{"formula": "Ge4Te5", "sg": "P-3m1", "case": "spin-orbit: if heavy", "xc": "Eliashberg theory (on r2SCAN's linear response, with PBEsol's spin-orbit correction)", "Tc from the isotropic Eliashberg equations using r2SCAN with any SOC correction applied [K]": 3.1, "Tc (anisotropic Eliashberg, r2SCAN, any SOC correction included) [K]": 4.3, "EPC constant λ": 0.81, "logarithmically averaged phonon energy ħω_log [meV]": 7.3, "Sommerfeld coefficient γ (r2SCAN, SOC-corrected where applicable) [mJ/(mol K²)]": 14.80, "clean-limit λL (r2SCAN, SOC-corrected where applicable) [nm]": 97}
{"formula": "Al₃B₈", "sg": "#191", "case": "spin-orbit: if heavy", "xc": "isotropic Eliashberg theory in r2SCAN", "Tc from the isotropic Eliashberg equations using r2SCAN with any SOC correction applied [K]": 3.3}